First-principles data

Compound  System  Functional  Remark  Dopant segregation energy with respect to the film centre (negative if favourable) [eV per N]
a free-standing (001) film of 6 cation layers cut from monoclinic (P21/c) HfO2  2×1 cell, bare, doped with 1 N for O and 1 F for O per 53 Å² cell, dopants in the outermost cation layer  r2SCAN on r2SCAN+rVV10 geometries  the same calculation in r2SCAN+rVV10 missed its lab check  -0.898